Crystal, Symmetry, System, Functional, Result
Sr₂SnO₂SeS, Cm, under biaxial strain of -1% in the (100) plane, r²SCAN, longest Sn bond length in the first coordination shell 1.988 Å; strain along the (100) plane normal 0.711 %
SiSn, Cm, pressure: 6 GPa, r²SCAN, longest Sn bond length in the first coordination shell 2.749 Å; relative volume variation -7.648 %
BaAg₂SnS₄, I222, -, HSE06, longest Sn bond length in the first coordination shell 2.397 Å
CdSnZn2Te4, C2/m, +3% biaxial strain in the (010) plane, r²SCAN, longest Sn bond length in the first coordination shell 3.136 Å; strain along the (010) plane normal -2.306 %
CsSnF₂Br, Cm, -1.5% [010] uniaxial strain, PBEsol, longest Sn bond length in the first coordination shell 2.062 Å; strain averaged over the two transverse directions 0.280 %
HfMoSn₂S₈, C2/m, under biaxial strain of +1.5% in the (010) plane, r²SCAN, longest Sn bond length in the first coordination shell 2.626 Å; strain along the (010) plane normal -0.890 %
Sn₅Ge₄Si, Imm2, -, r²SCAN, longest Sn bond length in the first coordination shell 2.778 Å
ottemannite ditin trisulfide, Pnma, -, r2SCAN+rVV10, longest Sn bond length in the first coordination shell 3.407 Å
orthorhombic WSnO₄, -, under biaxial strain of +1.5% in the (100) plane, HSE06, longest Sn bond length in the first coordination shell 2.383 Å; strain along the (100) plane normal -0.760 %
In₂SnTeO₈, Cmmm, pressure: 2 GPa, HSE06, longest Sn bond length in the first coordination shell 2.137 Å; relative volume variation -1.126 %
SnSi₇, Pmm2, -, r²SCAN, longest Sn bond length in the first coordination shell 2.568 Å
SnSeS₄, P2/m, pressure: 8 GPa, r2SCAN+rVV10, longest Sn bond length in the first coordination shell 2.527 Å; relative volume variation -14.18 %